First-principles data

When a nanosheet of boron nitride (BN) in P-6m2, #187 (1 layer thick) is calculated with HSE06@PBE, the E_vac − E_VBM is 6.65 eV. When the (11-20) surface plane of ordered Mg0.5Zn0.5O in P3m1, #156 (6.5 Å thick film) is calculated with r2SCAN+rVV10, the E_vac − E_VBM is 5.92 eV. We ran r2SCAN on the (11-20) surface plane of ordered Cd0.5Zn0.5S in R3m, #160 (11.8 Å thick film) and found that its E_vac − E_VBM is 6.24 eV. When the (11-20) surface plane of delafossite silver gallate in R-3m, #166 (7.5 Å thick film) is calculated with HSE06@PBE, the E_vac − E_VBM is 6.20 eV. We ran PBE+D4 on the (10-10) surface plane of hexagonal zinc telluride in P63mc, #186 (7.4 Å thick film) and found that its E_vac − E_VBM is 5.12 eV. Experimentally, ZnTe (cubic) has an ionisation energy of 5.76 eV (298 K, photoelectric threshold). We ran TPSS on a nanosheet of germanium(II) sulfide (GeS) and found that its E_vac − E_VBM is 5.17 eV. When the (001) surface plane of sodium metaantimonite (NaSbO2) in C2/c, #15 (10.9 Å thick film) is calculated with HSE06@PBE, the E_vac − E_VBM is 5.46 eV. When the (11-20) surface plane of Ga3PAs2 in P3m1, #156 (5.9 Å thick film) is calculated with PBE, the E_vac − E_VBM is 5.16 eV.